Calculated properties

| crystal | theory | remark | diffusion barrier of the Al interstitial or interstitialcy along [11-3] [eV] |
|---|---|---|---|
| Al diffusion along the Σ11 (332)[1-10] symmetric tilt grain boundary in fcc Cu | r2SCAN | this method missed its lab check; may depend on the cell's width | 1.32 |